| Crystal | System | Method | Remark | Result |
|---|---|---|---|---|
| gaseous B(SiH3)Cl2⁺ | doublet, cation of: dichloro(silyl)borane | ωB97X-D3(BJ) | - | zero-point energy 0.825 eV; ω_min (harmonic) 45 cm⁻¹; highest normal-mode frequency (harmonic) 2344 cm⁻¹ |
| transition state of the gas-phase oxidative addition Ru(dmbd)(CO)2 + H2 → RuH2(dmbd)(CO)2 | singlet path, step 2 of 2; dmbd: 2,3-dimethylbutadiene | ωB97X-D3(BJ) | - | interatomic distance for the H–H bond that undergoes cleavage 1.57 Å; Mayer bond order of the breaking H–H bond 0.12; Ru–H separation for the bond created by the reaction 1.60 Å |
| gaseous SiCl(OH) | name: chloro(hydroxo)silicon | ωB97X-D3(BJ) | - | Si–Cl interatomic distance 2.106 Å; Si–O interatomic distance 1.639 Å; Cl–Si–O angle 101 ° |
| the gas-phase ion-pair formation e⁻ + Si(NEt2)2 → Si(NEt2)⁻ + NEt2⁺ (rearranged) + e⁻ | - | r2SCAN-D4//ωB97X-D3(BJ) | not checked against measurements; a ground state's spin is unsure | thermodynamic energy threshold E_thr at 0 K 8.13 eV |
| Co substituting for Si at the coincidence interface of B20 CoSi(001) with Ti(0001) | 1.15 nm² per antisite atom, 6:15 coincidence of surface unit cells, 0° in-plane rotation, strain in Ti of 3.4% and -0.5% | r²SCAN | this method missed its lab check; an idealized interface, with no sites tried inside the Ti; the partner has distorted; a lower structure may exist; the host has moments that may be an artifact; the interface was relaxed in a higher electronic state; the conductor would break within itself first | Rice–Wang ΔW_sep per antisite atom (CoSi fracture surface, < 0 embrittling) 0.43 eV; work-of-separation change per unit area with the antisite atom on the CoSi fracture surface 0.06 J/m^2 |
| gas-phase dissociative ionization e⁻ + PCl2(SMe) → PCl2⁺ + SMe + 2 e⁻ | - | PBE0-D3(BJ)//ωB97X-D3(BJ) | not checked against measurements | thermodynamic energy threshold E_thr at 0 K 11.31 eV |
| the reaction Ru(Me-amd)2(CO)2(g) + SiH4(g) → Ru(s) + SiH3N(C(CH3)(NCH3))(CH3)(g) + CH3NHCHCH2(g) + CH2NH(g) + 2 CO(g) | Me-amd: N,N'-dimethylacetamidinate | CCSD(T) with measured sublimation enthalpies | - | reaction enthalpy at 298 K 1.74 eV |
| hydroxylated α-cristobalite SiO2(101) (single silanols, 4.9 OH/nm²) | O atom (bonded to C and Al; accepting an H bond from O; one of 2 alike) of intact adsorbed Al(OiPr)3, areal coverage of 0.61 per square nanometer | PBEsol ΔSCF on r2SCAN+rVV10 geometries | its lab check passed, but had no case like this | O 1s BE (vs. E_vac of the adsorbate-free surface, one-point calibration to experiment) 536.64 eV; O 1s core-level shift with respect to the substrate line -1.31 eV |
| amorphous InGaZnO_x (In/Ga/Zn molar ratio 1/4/1) | Zn atom (neighbours O at 1.92, 1.98, 2.02 and 2.04 Å; nearest metal Ga at 2.89 Å; 4.64 Å from the defect) at an O vacancy holding two H (charge +1; as H2; the missing O was bonded to 3 Ga; nearest metals Ga at 1.9 Å, Ga at 2.4 Å, Ga at 2.8 Å, Ga at 3.0 Å and Ga at 3.2 Å) | r²SCAN | not checked against measurements; a learned potential made the glass; the isotropic part lacks core polarization; this form is never the stable one in HSE06 | ⁶⁷Zn isotropic hyperfine parameter A_iso 10.6 MHz; ⁶⁷Zn hyperfine tensor eigenvalue closest to zero 10.1 MHz; principal ⁶⁷Zn HFCC (middle in magnitude) 10.5 MHz; principal value of A(⁶⁷Zn) with the largest magnitude 11.3 MHz |
| MoO2Cl2 on the clean bixbyite In2O3(111) surface | molecular adsorption, coverage 0.56 nm⁻² | HSE06-D3//r2SCAN+rVV10 | not checked against measurements; at best metastable, as a reacted form is lower in r2SCAN+rVV10 | adsorption energy E_ads (negative = exothermic) -2.11 eV |
| amorphous InGaZnO_x (In/Ga/Zn molar ratio 2/1/2) | In atom (bonded to 4 O at 2.02 to 2.17 Å), no defects, quench #2 | r²SCAN | such values missed their lab check, which had only other elements; a learned potential made the glass | ¹¹⁵In nuclear quadrupole coupling constant (C_Q) 347 MHz; quadrupolar asymmetry parameter η_Q 0.33 |
| normal Zn-O bond near the interface of a-HfO2 on a-InGa3Zn2O8 | 0.3 Å into the amorphous HfO2 from interface 1, total charge 0, reaction: Zn-O + H2 → Zn-H + H-O | r²SCAN | one path at one site in one model; the bonds that change differ from those named; not checked against measurements | forward activation energy 0.06 eV |
| COH* dissociation into OH* and C* on Mo(111) | - | optB88-vdW//rev-vdW-DF2 | the same calculation in rev-vdW-DF2 missed its lab check | activation barrier relative to the adsorbed reactant 0.30 eV |
| elementary step CH3C(CH2)CH3* → CH3C(CH2)CH2* + H* at the Al/Rh-terminated (110) surface of RhAl | - | rev-vdW-DF2 | not checked against measurements | surface reaction energy ΔE, each adsorbate in its own cell -0.11 eV |
| β-Si3N4 | silicon-site magnesium next to a nitrogen monovacancy, charge -2, spin 1/2, on the N site with 3 Si at a mean 1.73 Å, about Cs symmetry, nucleus: N with 3 Si at 1.72 to 1.78 Å, 1.78 Å from the atom with the most spin | HSE06 | - | p-orbital spin population in the atom's PAW sphere 0.006 electrons |
| amorphous InGaZnO_x (In/Ga/Zn molar ratio 3/2/1) | O atom (bonded to 3 In and 1 Zn; to 2 In and 1 Zn without the defect; 3.59 Å from the defect) at an O vacancy (charge +2; the missing O was bonded to 4 In; nearest metals In at 2.4 Å, In at 2.6 Å, In at 2.6 Å, In at 2.7 Å and Ga at 3.8 Å) | r²SCAN | not checked against measurements; a learned potential made the glass; without the cell's charged background, about 0.2 eV higher per unit of positive charge; with the core hole its sign may differ | initial-state O 1s core-level shift (CLS) from the mean O binding energy in the defect-free film 0.11 eV; initial-state contribution to the O 1s binding energy shift, referenced to the same atom with no defect present 0.07 eV |
| gas-phase reaction SiH3(CF3) → SiH2(CF3) + H | - | PBE0-D3(BJ) | - | Si-H bond distance to the departing ligand in the reactant complex 1.479 Å; total Wiberg-Mayer bond index to the leaving ligand 0.97; relaxed force constant of the bond that breaks 293 N/m; q_Bader(LG), reactant (LG = leaving group) -0.65 e; electronic bond dissociation energy without fragment relaxation 388 kJ mol⁻¹ |
| Cl atom loss from gaseous CClBr2 to form CBr2 | - | B2GP-PLYP-D3(BJ)//ωB97X-D3(BJ) | not checked against measurements | dissociation energy at 0 K 2.98 eV |
| polar orthorhombic (Pca21) Hf0.5Zr0.5O2 with Ba on 3.12% of the cation sites and compensating vacancies on 1.56% of the O sites | (111)-oriented film, ε = -1% (biaxial), one Zr16Hf15BaO63 special quasirandom structure, monodomain, x1 along the long cell axis, x3 along P referenced to fluorite | r2SCAN+rVV10 | - | clamped-ion contribution to the piezoelectric constant e33 0.60 C/m2; e33 (internal-strain contribution) -2.37 C/m2; elastic constant C33 without internal-strain relaxation 433 GPa |
| a-Al2O3 slab with 7.2 surface OH per nm² | reaction O-H* + MoOCl4 → O-MoOCl3* + HCl at a full inhibitor layer of butylphosphonic acid (bound by BuPO3H2 + OH* → PC4H10O3* + H2O; 5.4 per nm²), 1.11 nm² surface unit cell, gas-phase pressure of 10 Pa | transition-state theory on optB88-vdW//r2SCAN+rVV10 | not checked against measurements; from a constrained structure, not a true saddle; one patch of a glass that a learned potential made; the final products' energy is unknown; the reference layer relaxed to a lower form; the slab has a lower form; with estimated vibrations | lg(r_net / s⁻¹) per site, competing pathways excluded, T = 250 °C -82.4; lg(r_net / s⁻¹) per site, competing pathways excluded, T = 400 °C -64.2; lg(r_net / s⁻¹) per site, competing pathways excluded, T = 550 °C -52.5 |
| Pt-substitutional Ta in freestanding ML 1T-PtSe2 | - | r2SCAN+rVV10 | such values missed their lab check | (1+/0) thermodynamic transition level above the valence band edge 0.86 eV; (1+/0) thermodynamic transition level below the conduction band edge 0.71 eV; CTL (+1/0) w.r.t. vacuum -5.09 eV; (0/1-) thermodynamic transition level above the valence band edge 1.69 eV; (0/1-) thermodynamic transition level below the conduction band edge -0.12 eV; CTL (0/-1) w.r.t. vacuum -4.26 eV |
| amorphous Ta2O5 | reaction Ta-O + H2O → Ta-OH + H-O of one molecule with one Ta-O bond, at one 1.81 Å bond picked as typical, with the attacked Ta bonded to 5 O, and the leaving O to 2 Ta at an angle of 141° to the bond, in the product | r2SCAN+rVV10 | a learned potential made the glass; the attacked bond doesn't fully break | Ta–O distance (attacked atom to leaving atom) 2.02 Å; distance between the attacked Ta and the O of the molecule 1.87 Å; distance between the O of the molecule and the transferred H 3.42 Å; O···H distance (leaving atom to transferred atom) 0.97 Å |
| reaction MoN* → Mo* + N* on Mo/N-terminated β-Mo2N(001) | - | optB88-vdW//rev-vdW-DF2 | this method puts whole depositions too far uphill | surface reaction energy ΔE, each adsorbate in its own cell 0.26 eV |
| conversion of adsorbed CH2CHCH and adsorbed oxygen into adsorbed CH2CCH and adsorbed OH on Cu(111) | - | harmonic transition-state theory on r2SCAN+rVV10//rev-vdW-DF2 | the same calculation in rev-vdW-DF2 missed its lab check on barriers | log10 of the forward rate constant in site⁻¹ s⁻¹ at 200 °C and unit coverages 1.2; log10 of the forward rate constant in site⁻¹ s⁻¹ at 300 °C and unit coverages 3.4; log10 of the forward rate constant in site⁻¹ s⁻¹ at 400 °C and unit coverages 4.9; log10(k_rev/s⁻¹) at 300 °C, per site at unit coverages 0.3 |